Relaxed structures from a DFT study of Ru at the coincidence interface of Rh(111) with two sheets of graphene

They can include metastable forms and reference structures, such as a clean host or a free molecule. Learned potentials proposed many of the starting structures, and made any amorphous part.

A periodic cell (Rh107Ru), relaxed in r2SCAN+rVV10:
108
Lattice="11.362 0 0 0 11.362 0 0 0 11.362" pbc="T T T"
Rh 0.002 0 0
Rh 3.784 0 0
Ru 7.574 0 0
Rh 1.893 1.894 0
Rh 5.69 1.883 0
Rh 9.458 1.884 0
Rh 0.004 3.792 0
Rh 3.782 3.792 0
Rh 7.574 3.789 0
Rh 1.893 5.681 0
Rh 5.681 5.681 0
Rh 9.468 5.681 0
Rh 0.005 7.569 0
Rh 3.782 7.569 0
Rh 7.574 7.572 0
Rh 1.893 9.468 0
Rh 5.69 9.478 0
Rh 9.458 9.478 0
Rh 1.893 -0.001 1.894
Rh 5.69 0 1.884
Rh 9.458 -0.001 1.884
Rh 3.789 1.893 1.893
Rh 7.574 1.884 1.884
Rh 11.359 1.892 1.893
Rh 1.893 3.786 1.895
Rh 5.681 3.785 1.893
Rh 9.467 3.785 1.893
Rh 3.788 5.68 1.895
Rh 7.574 5.681 1.894
Rh 11.36 5.681 1.895
Rh 1.893 7.576 1.895
Rh 5.681 7.577 1.893
Rh 9.467 7.577 1.893
Rh 3.789 9.469 1.893
Rh 7.574 9.478 1.884
Rh 11.359 9.469 1.893
Rh 0.005 0 3.792
Rh 3.782 0 3.792
Rh 7.574 0 3.79
Rh 1.893 1.894 3.786
Rh 5.682 1.893 3.785
Rh 9.467 1.892 3.785
Rh 3.788 3.786 3.787
Rh 7.574 3.792 3.792
Rh 11.361 3.787 3.787
Rh 1.893 5.681 3.788
Rh 5.68 5.681 3.786
Rh 9.469 5.681 3.786
Rh 3.787 7.575 3.787
Rh 7.574 7.569 3.792
Rh 11.361 7.575 3.787
Rh 1.893 9.467 3.787
Rh 5.682 9.469 3.785
Rh 9.467 9.469 3.785
Rh 1.893 0 5.681
Rh 5.68 0 5.681
Rh 9.468 0 5.681
Rh 3.788 1.894 5.681
Rh 7.574 1.894 5.681
Rh 11.36 1.894 5.681
Rh 1.893 3.787 5.681
Rh 5.68 3.786 5.681
Rh 9.469 3.786 5.681
Rh 0 5.681 5.681
Rh 3.787 5.681 5.681
Rh 7.574 5.681 5.682
Rh 1.893 7.574 5.681
Rh 5.68 7.575 5.681
Rh 9.468 7.576 5.681
Rh 3.788 9.467 5.681
Rh 7.574 9.468 5.681
Rh 11.36 9.467 5.681
Rh 0.004 0 7.57
Rh 3.782 -0.001 7.57
Rh 7.574 0 7.572
Rh 1.893 1.894 7.576
Rh 5.681 1.892 7.577
Rh 9.467 1.893 7.577
Rh -0.001 3.787 7.576
Rh 3.787 3.786 7.576
Rh 7.574 3.792 7.57
Rh 1.893 5.681 7.574
Rh 5.679 5.681 7.576
Rh 9.469 5.681 7.576
Rh 3.788 7.575 7.576
Rh 7.574 7.569 7.57
Rh 11.361 7.575 7.576
Rh 1.893 9.467 7.576
Rh 5.681 9.469 7.577
Rh 9.467 9.469 7.577
Rh 1.893 0 9.468
Rh 5.69 0 9.478
Rh 9.458 0 9.478
Rh 3.789 1.892 9.469
Rh 7.574 1.884 9.478
Rh 11.359 1.893 9.47
Rh 1.893 3.786 9.467
Rh 5.681 3.784 9.469
Rh 9.467 3.785 9.47
Rh 3.788 5.681 9.467
Rh 7.574 5.681 9.469
Rh 11.36 5.681 9.468
Rh 1.893 7.576 9.467
Rh 5.681 7.577 9.47
Rh 9.467 7.577 9.47
Rh 3.789 9.469 9.47
Rh 7.574 9.477 9.478
Rh 11.359 9.469 9.47

A periodic cell (Rh108Ru), relaxed in r2SCAN+rVV10:
109
Lattice="11.362 0 0 0 11.362 0 0 0 11.362" pbc="T T T"
Ru 1.923 0.717 0.007
Rh 5.723 1.889 0.001
Rh 9.429 1.886 0
Rh 7.576 3.785 0
Rh 4.032 3.868 0
Rh 11.097 3.876 0.003
Rh 1.895 5.658 0.001
Rh 5.723 5.731 0
Rh 9.424 5.739 -0.001
Rh 0.002 7.557 0.003
Rh 7.576 7.558 0
Rh 1.893 9.411 -0.001
Rh 5.731 9.369 0.002
Rh 9.426 9.378 0
Rh 7.576 11.333 0.001
Rh 11.092 11.266 0
Rh 0.022 1.879 1.873
Rh 3.764 1.875 1.869
Rh 7.576 1.88 1.908
Rh 5.708 3.779 1.917
Rh 9.439 3.78 1.923
Rh 3.8 5.676 1.906
Rh 7.574 5.674 1.906
Rh 11.351 5.674 1.906
Rh 1.893 7.558 1.893
Rh 5.693 7.556 1.913
Rh 9.457 7.558 1.914
Rh 3.799 9.446 1.906
Rh 7.577 9.443 1.907
Rh 11.35 9.444 1.906
Rh 5.719 11.337 1.928
Rh 9.438 11.339 1.924
Rh 1.897 3.87 2.147
Rh 1.886 11.261 2.183
Rh 1.895 1.888 3.829
Rh 5.69 1.881 3.795
Rh 9.46 1.882 3.797
Rh 3.814 3.779 3.815
Rh 7.574 3.771 3.789
Rh 11.337 3.78 3.816
Rh 1.894 5.733 3.829
Rh 5.693 5.666 3.798
Rh 9.457 5.668 3.8
Rh 3.806 7.556 3.8
Rh 7.575 7.559 3.801
Rh 11.344 7.558 3.8
Rh 1.896 9.372 3.835
Rh 5.693 9.45 3.799
Rh 9.458 9.45 3.799
Rh 3.819 11.338 3.821
Rh 7.577 11.35 3.792
Rh 11.327 11.34 3.824
Rh 3.801 1.879 5.681
Rh 7.576 1.881 5.682
Rh 11.349 1.88 5.682
Rh 1.895 3.786 5.681
Rh 5.683 3.771 5.681
Rh 9.469 3.771 5.682
Rh 3.801 5.673 5.681
Rh 7.575 5.653 5.682
Rh 11.351 5.675 5.681
Rh 1.895 7.559 5.682
Rh 5.695 7.559 5.682
Rh 9.456 7.559 5.682
Rh 3.801 9.443 5.682
Rh 11.348 9.445 5.682
Rh 7.576 9.465 5.681
Rh 1.894 11.333 5.682
Rh 5.685 11.351 5.681
Rh 9.465 11.35 5.682
Rh 1.894 1.887 7.534
Rh 3.816 3.778 7.546
Rh 11.338 3.781 7.547
Rh 1.894 5.736 7.531
Rh 1.895 9.375 7.53
Rh 3.82 11.338 7.541
Rh 11.33 11.34 7.542
Rh 5.691 1.881 7.566
Rh 9.461 1.882 7.568
Rh 7.575 3.772 7.574
Rh 5.693 5.667 7.564
Rh 9.458 5.667 7.564
Rh 3.807 7.557 7.563
Rh 7.576 7.559 7.562
Rh 11.345 7.559 7.563
Rh 5.694 9.449 7.564
Rh 9.458 9.45 7.565
Rh 7.577 11.35 7.571
Rh 1.901 3.873 9.211
Rh 1.889 11.264 9.187
Rh 5.708 3.779 9.444
Rh 9.439 3.782 9.442
Rh 5.694 7.558 9.448
Rh 9.458 7.559 9.45
Rh 5.719 11.338 9.433
Rh 9.438 11.34 9.44
Rh 0.024 1.88 9.492
Rh 3.767 1.876 9.491
Rh 7.576 1.879 9.455
Rh 3.801 5.676 9.457
Rh 7.574 5.674 9.457
Rh 11.351 5.674 9.457
Rh 1.895 7.556 9.47
Rh 3.8 9.447 9.457
Rh 7.577 9.444 9.456
Rh 11.35 9.443 9.457
Rh 1.872 2.864 11.357
Rh 3.787 7.558 11.36
Rh 4.088 11.257 11.36

A periodic cell (C64Rh90Ru), relaxed in r2SCAN+rVV10 with the first 45 atoms held:
155
Lattice="9.3746 2.3196 0 -6.6962 6.9589 0 0 0 22.1977" pbc="T T T"
C -3.356 3.497 15.655
C 5.347 3.485 15.655
C 4 3.873 15.656
C 6.356 4.457 15.656
C 3.663 5.233 15.655
C 4.673 6.205 15.656
C 5.68 2.144 15.91
C 3.005 2.914 15.913
C 7.684 4.075 15.913
C -2.361 4.456 15.91
C 2.336 5.615 15.91
C 4.34 7.546 15.913
C 4.676 1.186 16.094
C 3.344 1.572 16.113
C 7.012 1.767 16.105
C -0.698 2.72 16.113
C 8.012 2.727 16.094
C 1.674 3.304 16.094
C -1.03 4.066 16.094
C 1.343 4.65 16.105
C -2.7 5.798 16.105
C -4.032 6.185 16.094
C 2.008 6.963 16.094
C 3.008 7.923 16.113
C 2.346 0.584 16.37
C 0.992 0.979 16.419
C 0.657 2.349 16.37
C 9.347 2.323 16.37
C -0.012 5.023 16.354
C -0.347 6.391 16.391
C -1.7 6.785 16.354
C 0.67 7.366 16.354
Rh 0.968 2.531 18.628
Rh 9.034 2.502 18.628
Rh -0.329 4.842 18.623
Rh -4.348 7.182 18.628
Rh -1.699 7.15 18.623
Rh 0.985 7.182 18.623
Rh -1.703 2.513 18.7
Rh 3.668 2.546 18.7
Rh 6.334 2.536 18.697
Rh -3.027 4.827 18.697
Rh 5.01 4.845 18.724
Rh 2.348 4.853 18.697
Rh 3.69 7.157 18.7
Rh 0.991 0.979 0.809
Rh 3.676 0.978 0.805
Rh -3.029 3.298 0.805
Rh -0.349 3.304 0.804
Rh 2.333 3.298 0.807
Rh 5.011 3.299 0.806
Rh 7.686 3.298 0.808
Rh -4.365 5.616 0.808
Rh -1.688 5.618 0.799
Rh 0.991 5.618 0.799
Rh 3.67 5.615 0.805
Rh -0.347 7.938 0.799
Rh 2.327 7.932 0.805
Rh -1.683 2.526 2.996
Rh 0.99 2.523 3.005
Rh 3.667 2.525 3.005
Rh 6.35 2.523 3
Rh 9.027 2.526 3.003
Rh -3.026 4.848 2.999
Rh -0.35 4.844 3
Rh 2.321 4.846 2.992
Rh 5.008 4.843 2.998
Rh -4.366 7.167 3.003
Rh -1.687 7.162 2.991
Rh 0.992 7.164 2.998
Rh 3.67 7.165 3.002
Rh -0.354 1.753 5.199
Rh 2.328 1.752 5.195
Rh 5.009 1.764 5.204
Rh -1.691 4.072 5.198
Rh 0.991 4.073 5.197
Rh 3.678 4.068 5.206
Rh 6.337 4.068 5.205
Rh -5.705 6.391 5.199
Rh -3.024 6.394 5.197
Rh -0.349 6.394 5.198
Rh 2.331 6.389 5.198
Rh 5.008 6.393 5.194
Rh 0.991 8.709 5.193
Rh 0.995 0.98 7.356
Rh 3.676 0.993 7.358
Rh -3.039 3.285 7.364
Rh -0.356 3.297 7.361
Rh 2.345 3.295 7.36
Ru 5.008 3.3 7.389
Rh 7.67 3.301 7.36
Rh -4.37 5.612 7.361
Rh -1.688 5.624 7.364
Rh 0.996 5.611 7.364
Rh 3.676 5.603 7.364
Rh 2.325 7.943 7.358
Rh -0.356 7.954 7.361
Rh -1.685 2.528 9.521
Rh 0.981 2.519 9.507
Rh 3.676 2.525 9.513
Rh 6.348 2.526 9.509
Rh 9.031 2.52 9.507
Rh -0.356 4.845 9.505
Rh 2.318 4.837 9.52
Rh 5.005 4.835 9.525
Rh -3.032 4.857 9.51
Rh -4.37 7.167 9.507
Rh -1.686 7.165 9.513
Rh 0.993 7.157 9.502
Rh 3.662 7.165 9.513
C -3.317 3.521 12.545
C 5.05 4.872 12.482
C 3.707 5.261 12.54
C -1.646 1.779 12.629
C 4.38 2.549 12.621
C 3.04 2.938 12.623
C -1.979 3.134 12.617
C 6.723 3.129 12.624
C 5.385 3.515 12.551
C 2.703 4.294 12.609
C -3.652 4.874 12.616
C -4.995 5.26 12.626
C 3.373 6.614 12.611
C 0.027 0.039 12.713
C 2.372 0.619 12.713
C 4.715 1.199 12.747
C -0.308 1.393 12.701
C 7.056 1.779 12.745
C 2.037 1.973 12.697
C 0.697 2.36 12.709
C 0.363 3.714 12.747
C -0.976 4.099 12.74
C 1.367 4.681 12.734
C -2.65 5.837 12.745
C -5.329 6.611 12.701
C 2.036 6.999 12.737
C -1.311 5.451 12.803
C 1.033 6.033 12.797
C -2.985 7.19 12.755
C -0.643 7.772 12.807
C 1.7 8.351 12.751
C -0.307 6.418 12.855
Rh -0.339 1.75 20.843
Rh 2.324 1.746 20.843
Rh 5.011 1.739 20.834
Rh -1.676 4.081 20.834
Rh 0.985 4.059 20.824
Rh 3.66 4.064 20.842
Rh 6.36 4.067 20.843
Rh -5.707 6.401 20.844
Rh -3.035 6.403 20.823
Rh -0.347 6.391 20.825
Rh 2.318 6.397 20.833
Rh 5.007 6.404 20.842
Rh 1.005 8.713 20.824

A periodic cell (C64Rh90Ru), relaxed in r2SCAN+rVV10 with the first 45 atoms held:
155
Lattice="9.3746 2.3196 0 -6.6962 6.9589 0 0 0 22.1977" pbc="T T T"
C -3.356 3.497 15.655
C 5.347 3.485 15.655
C 4 3.873 15.656
C 6.356 4.457 15.656
C 3.663 5.233 15.655
C 4.673 6.205 15.656
C 5.68 2.144 15.91
C 3.005 2.914 15.913
C 7.684 4.075 15.913
C -2.361 4.456 15.91
C 2.336 5.615 15.91
C 4.34 7.546 15.913
C 4.676 1.186 16.094
C 3.344 1.572 16.113
C 7.012 1.767 16.105
C -0.698 2.72 16.113
C 8.012 2.727 16.094
C 1.674 3.304 16.094
C -1.03 4.066 16.094
C 1.343 4.65 16.105
C -2.7 5.798 16.105
C -4.032 6.185 16.094
C 2.008 6.963 16.094
C 3.008 7.923 16.113
C 2.346 0.584 16.37
C 0.992 0.979 16.419
C 0.657 2.349 16.37
C 9.347 2.323 16.37
C -0.012 5.023 16.354
C -0.347 6.391 16.391
C -1.7 6.785 16.354
C 0.67 7.366 16.354
Rh 0.968 2.531 18.628
Rh 9.034 2.502 18.628
Rh -0.329 4.842 18.623
Rh -4.348 7.182 18.628
Rh -1.699 7.15 18.623
Rh 0.985 7.182 18.623
Rh -1.703 2.513 18.7
Rh 3.668 2.546 18.7
Rh 6.334 2.536 18.697
Rh -3.027 4.827 18.697
Rh 5.01 4.845 18.724
Rh 2.348 4.853 18.697
Rh 3.69 7.157 18.7
Rh 0.992 0.979 0.809
Rh 3.677 0.979 0.805
Rh -3.027 3.299 0.805
Rh -0.349 3.304 0.805
Rh 2.332 3.299 0.808
Rh 5.011 3.299 0.805
Rh 7.687 3.298 0.808
Rh -4.365 5.616 0.807
Rh -1.687 5.619 0.799
Rh 0.992 5.617 0.799
Rh 3.67 5.615 0.805
Rh -0.347 7.937 0.8
Rh 2.328 7.932 0.805
Rh -1.685 2.523 3.003
Rh 0.991 2.524 3.006
Rh 3.666 2.527 3.005
Rh 6.35 2.523 2.998
Rh 9.031 2.525 3.003
Rh -3.025 4.849 3.002
Rh -0.354 4.846 2.991
Rh 2.326 4.843 3
Rh 5.013 4.848 2.99
Rh -4.366 7.162 2.997
Rh -1.688 7.167 2.999
Rh 0.993 7.163 2.998
Rh 3.671 7.167 3.003
Rh -0.352 1.751 5.195
Rh 2.332 1.765 5.206
Rh 5.012 1.753 5.194
Rh -1.687 4.071 5.198
Rh 0.999 4.069 5.204
Rh 3.661 4.07 5.206
Rh 6.344 4.074 5.199
Rh -5.702 6.393 5.2
Rh -3.025 6.394 5.198
Rh -0.347 6.39 5.198
Rh 2.331 6.395 5.194
Rh 5.008 6.391 5.199
Rh 0.99 8.711 5.197
Rh 1 0.993 7.356
Rh 3.663 0.994 7.359
Rh -3.035 3.297 7.367
Rh -0.333 3.296 7.358
Ru 2.331 3.298 7.388
Rh 4.993 3.302 7.364
Rh 7.693 3.302 7.36
Rh -4.364 5.625 7.364
Rh -1.684 5.611 7.364
Rh 1 5.604 7.361
Rh 3.661 5.605 7.365
Rh -0.353 7.945 7.361
Rh 2.329 7.933 7.358
Rh -1.687 2.523 9.512
Rh 0.994 2.526 9.508
Rh 3.661 2.529 9.512
Rh 6.359 2.522 9.509
Rh 9.03 2.519 9.507
Rh -0.357 4.845 9.514
Rh 2.32 4.829 9.511
Rh 5.01 4.847 9.537
Rh -3.029 4.854 9.512
Rh -4.365 7.168 9.517
Rh -1.682 7.167 9.503
Rh 0.989 7.161 9.504
Rh 3.664 7.168 9.512
C -3.308 3.525 12.539
C 5.394 3.518 12.539
C 5.059 4.875 12.47
C 3.716 5.263 12.537
C -1.636 1.782 12.623
C 4.389 2.552 12.617
C 3.049 2.941 12.629
C -1.969 3.137 12.614
C 6.732 3.132 12.614
C 2.713 4.297 12.615
C -3.643 4.877 12.615
C -4.985 5.263 12.625
C 3.382 6.617 12.61
C 0.036 0.043 12.713
C 2.381 0.622 12.719
C 4.724 1.202 12.744
C -0.299 1.396 12.7
C 7.066 1.782 12.742
C 2.047 1.976 12.706
C 0.707 2.363 12.715
C -0.967 4.103 12.74
C 1.377 4.684 12.741
C -2.64 5.84 12.745
C -5.32 6.614 12.703
C 2.045 7.002 12.737
C 0.373 3.717 12.753
C -1.302 5.454 12.803
C 1.042 6.036 12.8
C -2.976 7.193 12.757
C -0.633 7.775 12.804
C 1.709 8.355 12.75
C -0.298 6.422 12.855
Rh -0.339 1.75 20.843
Rh 2.324 1.746 20.843
Rh 5.011 1.739 20.833
Rh -1.677 4.08 20.834
Rh 0.986 4.06 20.824
Rh 3.661 4.064 20.843
Rh 6.361 4.067 20.842
Rh -5.707 6.401 20.843
Rh -3.033 6.402 20.825
Rh -0.348 6.392 20.824
Rh 2.318 6.397 20.833
Rh 5.007 6.405 20.843
Rh 1.005 8.713 20.825

A periodic cell (C64Rh90Ru), relaxed in r2SCAN+rVV10 with the first 45 atoms held:
155
Lattice="9.3746 2.3196 0 -6.6962 6.9589 0 0 0 22.1977" pbc="T T T"
C -3.356 3.497 15.655
C 5.347 3.485 15.655
C 4 3.873 15.656
C 6.356 4.457 15.656
C 3.663 5.233 15.655
C 4.673 6.205 15.656
C 5.68 2.144 15.91
C 3.005 2.914 15.913
C 7.684 4.075 15.913
C -2.361 4.456 15.91
C 2.336 5.615 15.91
C 4.34 7.546 15.913
C 4.676 1.186 16.094
C 3.344 1.572 16.113
C 7.012 1.767 16.105
C -0.698 2.72 16.113
C 8.012 2.727 16.094
C 1.674 3.304 16.094
C -1.03 4.066 16.094
C 1.343 4.65 16.105
C -2.7 5.798 16.105
C -4.032 6.185 16.094
C 2.008 6.963 16.094
C 3.008 7.923 16.113
C 2.346 0.584 16.37
C 0.992 0.979 16.419
C 0.657 2.349 16.37
C 9.347 2.323 16.37
C -0.012 5.023 16.354
C -0.347 6.391 16.391
C -1.7 6.785 16.354
C 0.67 7.366 16.354
Rh 0.968 2.531 18.628
Rh 9.034 2.502 18.628
Rh -0.329 4.842 18.623
Rh -4.348 7.182 18.628
Rh -1.699 7.15 18.623
Rh 0.985 7.182 18.623
Rh -1.703 2.513 18.7
Rh 3.668 2.546 18.7
Rh 6.334 2.536 18.697
Rh -3.027 4.827 18.697
Rh 5.01 4.845 18.724
Rh 2.348 4.853 18.697
Rh 3.69 7.157 18.7
Rh 0.991 0.979 0.808
Rh 3.677 0.976 0.805
Rh -3.028 3.299 0.806
Rh -0.35 3.304 0.805
Rh 2.332 3.298 0.808
Rh 5.011 3.298 0.805
Rh 7.686 3.297 0.807
Rh -4.364 5.615 0.808
Rh -1.687 5.617 0.801
Rh 0.991 5.616 0.8
Rh 3.67 5.614 0.805
Rh -0.348 7.936 0.8
Rh 2.328 7.931 0.805
Rh -1.685 2.517 2.997
Rh 0.99 2.523 3.005
Rh 3.666 2.523 3.002
Rh 6.35 2.521 2.999
Rh 9.029 2.524 3.007
Rh -3.024 4.848 3.001
Rh -0.351 4.844 3
Rh 2.326 4.844 2.998
Rh 5.01 4.844 2.996
Rh -4.372 7.167 2.997
Rh -1.689 7.164 3
Rh 0.997 7.166 2.992
Rh 3.672 7.165 3.003
Rh -0.35 1.753 5.201
Rh 2.331 1.75 5.2
Rh 5.008 1.755 5.194
Rh -1.687 4.082 5.205
Rh 0.993 4.072 5.193
Rh 3.67 4.073 5.199
Rh 6.348 4.073 5.2
Rh -5.704 6.388 5.2
Rh -3.017 6.385 5.204
Rh -0.358 6.387 5.204
Rh 2.328 6.391 5.198
Rh 5.007 6.388 5.194
Rh 0.988 8.709 5.198
Rh 0.995 0.971 7.36
Rh 3.676 0.963 7.358
Rh -3.02 3.31 7.364
Rh -0.355 3.312 7.359
Rh 2.326 3.301 7.36
Rh 5.006 3.293 7.365
Rh 7.689 3.305 7.365
Rh -4.353 5.614 7.36
Ru -1.691 5.616 7.391
Rh 0.975 5.618 7.361
Rh 3.676 5.617 7.364
Rh -0.359 7.925 7.362
Rh 2.323 7.935 7.362
Rh -1.685 2.523 9.523
Rh 0.987 2.519 9.506
Rh 3.665 2.52 9.513
Rh 6.354 2.523 9.511
Rh 9.03 2.519 9.509
Rh -0.361 4.849 9.506
Rh 2.323 4.835 9.509
Rh 5.006 4.839 9.528
Rh -3.02 4.855 9.512
Rh -4.37 7.167 9.518
Rh -1.688 7.156 9.506
Rh 0.993 7.159 9.514
Rh 3.663 7.159 9.513
C 5.329 3.423 12.541
C 4.993 4.78 12.47
C 3.651 5.168 12.542
C 6.001 5.749 12.531
C 4.324 2.457 12.615
C 2.984 2.847 12.631
C -2.034 3.042 12.61
C 6.667 3.037 12.617
C 7.673 4.006 12.628
C 2.647 4.202 12.623
C -3.708 4.782 12.601
C 3.316 6.522 12.612
C 4.323 7.488 12.613
C -0.364 1.301 12.707
C 1.981 1.881 12.706
C 0.642 2.268 12.721
C -1.033 4.007 12.741
C -2.706 5.745 12.731
C -5.386 6.519 12.694
C 1.98 6.906 12.743
C -3.041 7.098 12.744
C -4.38 7.486 12.708
C -2.037 8.066 12.738
C 0.304 8.646 12.746
C 2.649 9.226 12.715
C 0.307 3.621 12.759
C 1.312 4.588 12.75
C -1.368 5.359 12.799
C 0.977 5.94 12.808
C -0.699 7.679 12.803
C 1.644 8.259 12.755
C -0.363 6.326 12.858
Rh -0.339 1.749 20.844
Rh 2.324 1.746 20.843
Rh 5.011 1.738 20.833
Rh -1.676 4.08 20.834
Rh 0.986 4.059 20.823
Rh 3.661 4.063 20.843
Rh 6.36 4.067 20.842
Rh -5.708 6.4 20.845
Rh -3.035 6.402 20.824
Rh -0.348 6.392 20.825
Rh 2.317 6.396 20.832
Rh 5.007 6.403 20.842
Rh 1.005 8.713 20.825

A periodic cell (C64Rh90Ru), relaxed in r2SCAN+rVV10 with the first 45 atoms held:
155
Lattice="9.3746 2.3196 0 -6.6962 6.9589 0 0 0 22.1977" pbc="T T T"
C -3.356 3.497 15.655
C 5.347 3.485 15.655
C 4 3.873 15.656
C 6.356 4.457 15.656
C 3.663 5.233 15.655
C 4.673 6.205 15.656
C 5.68 2.144 15.91
C 3.005 2.914 15.913
C 7.684 4.075 15.913
C -2.361 4.456 15.91
C 2.336 5.615 15.91
C 4.34 7.546 15.913
C 4.676 1.186 16.094
C 3.344 1.572 16.113
C 7.012 1.767 16.105
C -0.698 2.72 16.113
C 8.012 2.727 16.094
C 1.674 3.304 16.094
C -1.03 4.066 16.094
C 1.343 4.65 16.105
C -2.7 5.798 16.105
C -4.032 6.185 16.094
C 2.008 6.963 16.094
C 3.008 7.923 16.113
C 2.346 0.584 16.37
C 0.992 0.979 16.419
C 0.657 2.349 16.37
C 9.347 2.323 16.37
C -0.012 5.023 16.354
C -0.347 6.391 16.391
C -1.7 6.785 16.354
C 0.67 7.366 16.354
Rh 0.968 2.531 18.628
Rh 9.034 2.502 18.628
Rh -0.329 4.842 18.623
Rh -4.348 7.182 18.628
Rh -1.699 7.15 18.623
Rh 0.985 7.182 18.623
Rh -1.703 2.513 18.7
Rh 3.668 2.546 18.7
Rh 6.334 2.536 18.697
Rh -3.027 4.827 18.697
Rh 5.01 4.845 18.724
Rh 2.348 4.853 18.697
Rh 3.69 7.157 18.7
Rh 0.992 0.98 0.808
Rh 3.676 0.978 0.805
Rh -3.027 3.299 0.805
Rh -0.349 3.305 0.806
Rh 2.332 3.299 0.807
Rh 5.011 3.3 0.805
Rh 7.687 3.299 0.808
Rh -4.365 5.617 0.807
Rh -1.687 5.619 0.799
Rh 0.99 5.617 0.799
Rh 3.671 5.615 0.804
Rh -0.346 7.937 0.8
Rh 2.327 7.932 0.804
Rh -1.684 2.523 3.005
Rh 0.99 2.525 3.006
Rh 3.666 2.527 3.002
Rh 6.353 2.523 2.998
Rh 9.03 2.521 2.997
Rh -0.35 4.843 3
Rh 2.331 4.848 2.992
Rh 5.01 4.845 2.997
Rh -3.03 4.851 2.992
Rh -4.367 7.168 3.005
Rh -1.688 7.166 2.998
Rh 0.993 7.164 2.999
Rh 3.672 7.167 3.005
Rh -0.348 1.765 5.206
Rh 2.333 1.755 5.195
Rh 5.009 1.755 5.198
Rh -1.68 4.068 5.205
Rh 0.981 4.071 5.203
Rh 3.667 4.076 5.199
Rh 6.344 4.072 5.194
Rh -5.704 6.394 5.2
Rh -3.025 6.39 5.198
Rh -0.349 6.396 5.194
Rh 2.33 6.392 5.199
Rh 5.011 6.391 5.199
Rh 0.992 8.714 5.197
Rh 0.985 0.994 7.357
Rh 3.665 0.985 7.358
Rh -3.012 3.297 7.363
Ru -0.347 3.299 7.385
Rh 2.315 3.3 7.36
Rh 5.014 3.303 7.364
Rh 7.696 3.314 7.36
Rh -4.362 5.613 7.364
Rh -1.681 5.604 7.361
Rh 0.983 5.606 7.361
Rh 3.664 5.617 7.367
Rh -0.35 7.935 7.361
Rh 2.333 7.946 7.361
Rh -1.676 2.53 9.512
Rh 0.978 2.529 9.508
Rh 3.672 2.523 9.512
Rh 6.356 2.52 9.509
Rh 9.033 2.52 9.516
Rh -0.356 4.837 9.506
Rh 2.323 4.841 9.521
Rh 5.007 4.843 9.526
Rh -3.031 4.854 9.52
Rh -4.362 7.17 9.507
Rh -1.686 7.17 9.504
Rh 0.99 7.163 9.502
Rh 3.666 7.166 9.514
C -3.312 3.542 12.546
C 5.389 3.536 12.539
C 5.055 4.893 12.474
C 3.712 5.282 12.536
C -1.641 1.8 12.632
C 4.384 2.57 12.609
C 3.044 2.959 12.615
C -1.974 3.155 12.623
C 6.728 3.15 12.617
C 2.708 4.315 12.604
C -3.647 4.895 12.618
C -4.99 5.281 12.627
C 3.378 6.635 12.612
C 0.031 0.061 12.716
C 2.377 0.64 12.712
C 4.72 1.22 12.738
C -0.303 1.414 12.707
C 7.061 1.801 12.742
C 2.042 1.994 12.695
C 0.702 2.381 12.714
C -0.972 4.12 12.747
C 1.372 4.702 12.735
C -2.645 5.858 12.745
C -5.325 6.632 12.703
C 2.041 7.02 12.737
C 0.368 3.735 12.753
C -1.307 5.472 12.805
C 1.037 6.054 12.797
C -2.98 7.212 12.751
C -0.638 7.793 12.8
C 1.705 8.373 12.752
C -0.302 6.44 12.853
Rh -0.339 1.75 20.843
Rh 2.324 1.747 20.843
Rh 5.011 1.739 20.834
Rh -1.676 4.081 20.833
Rh 0.986 4.06 20.824
Rh 3.661 4.064 20.841
Rh 6.361 4.068 20.842
Rh -5.706 6.401 20.844
Rh -3.035 6.403 20.823
Rh -0.348 6.392 20.824
Rh 2.318 6.398 20.834
Rh 5.006 6.404 20.843
Rh 1.005 8.713 20.824
